1. tetragonal Co1 Ga2 Nb1 (P4/mmm, #123), lattice fixed to that of VCoGa2: r2SCAN lowest ω_opt(Γ) (< 0 if imaginary) 147.3 1/cm